[r2SCAN meta-GGA] (Bi,Ge)Ox-inserted amorphous SiO2/HfO2 (inserted cations: 75% Bi, 25% Ge) (remark: a learned potential made the glass): ΔVth = -0.637 V, additional thickness = 3.05 Å, energy per cation relative to the crystalline oxide = -0.266 eV
[r2SCAN+rVV10] tetragonal NbAs(103) on rhombohedral Ba3As2O8(01-12) (remark: this method failed a lab check: work of separation): work of separation = 0.770 J m⁻²